DFT results

W3InTe3 (P63/m) by HSE06 => calculated energy gap 0.00 eV
GaIrTaLi (F-43m) by HSE06 => calculated energy gap 1.45 eV
MnFrF3 (R-3m) by HSE06 => calculated energy gap 4.86 eV
Ir3RhY2Ge4 (P-4m2) by r2SCAN => calculated energy gap 0.00 eV
C4H6N4O4 (P-1) by HSE06 => calculated energy gap 4.15 eV
C8H12BClN4Se2Zn (P-1) by HSE06 => calculated energy gap 4.26 eV
Ba3Pa2PuAs6 (C2/m) by HSE06 => calculated energy gap 0.00 eV
ZrCs2IBr5 (I4mm) by r2SCAN+rVV10 => calculated energy gap 2.54 eV
tetragonal perovskite TaNaO3 by HSE06 => calculated energy gap 3.79 eV; vs expt.: TaNaO3 (orthorhombic, Pnma): band gap = 4.1 eV (direct)
Te2Se (P63mc) by GW (G0W0@r2SCAN) => calculated energy gap 0.70 eV
RuOsP4 (P2/m) by HSE06 => calculated energy gap 1.18 eV
Sr2AuO2F (R-3m) by r2SCAN => calculated energy gap 2.96 eV
MgMn2P2O8 (C2) by r2SCAN+U => calculated energy gap 3.19 eV
NbAmMgCaO6 (Pc) by HSE06 => calculated energy gap 3.06 eV
Sn4RhCoCa2 (Amm2) by r2SCAN => calculated energy gap 0.00 eV
LiLa2PdO6 (P21/c) by HSE06 => calculated energy gap 0.43 eV